formula & space group & theory & energy of mixing from Co3InN and Co3InC in the Pm-3m structure [meV/atom] & Poisson's ratio (Hill average) & longitudinal speed of sound in a polycrystal [km/s] & transverse speed of sound in a polycrystal [km/s] & elastic Debye temperature [K] \\
\hline
cubic Co6In2CN & Fm-3m, no. 225 & PBEsol & 9.593 & 0.301 & 6.295 & 3.358 & 503.8 \\